First-principles data

An O atom (neighbours Ga at 1.84 Å (which has 4 O), Ga at 1.88 Å (4 O), Zn at 1.99 Å (4 O); 2.56 Å from the defect) at an O vacancy holding one H (charge +1; as H on metal; the missing O was bonded to 1 In, 1 Ga and 1 Zn; nearest metals Zn at 1.9 Å, In at 2.1 Å, Ga at 2.7 Å, Zn at 3.4 Å and Zn at 3.4 Å) in amorphous InGaZnO4 of low density (5.53 g/cm³) was studied in r2SCAN meta-GGA (remark: not checked against measurements; a learned potential made the glass; includes a lasting rearrangement of the glass; without the cell's charged background, about 0.2 eV higher per unit of positive charge; with the core hole its sign may differ), where its initial-state O 1s binding-energy shift (relative to its element's mean in the defect-free film) equals 0.93 eV and its initial-state O 1s binding-energy shift (relative to the same atom without the defect) equals 0.40 eV.